formula	system	functional	remark	Bader atomic charge of Hf [e]	net Bader charge of all ligands [e]	outward displacement Δz of the hafnium atom [Å]	d_min(Hf–surface) [Å]	N_b(Hf–surface), remaining
surface-fluorinated monoclinic HfO2(-111) (F coverage: 18.3 atoms/nm²)	top Hf atom (originally bonded to 6 F; already out on the surface, 6.3 Å from its lattice site) carrying 2 py (py = pyridine), for a reconstructed variant of the surface, lateral cell area 1.31 nm²	r²SCAN+rVV10	crowded by its periodic images; the surface has many rebuilt forms, and lower ones may exist; the surface is metastable, as it has a lower form	2.81	0.33	-0.19	2.11	3
HfOF2 in the amorphous phase	top Hf atom (originally bonded to 6 F) carrying 1 NMe2 (the surface has 1 F fewer), 1.39 nm² supercell	r²SCAN+rVV10	one site of one small amorphous model	2.84	-0.51	-0.01	2.01	4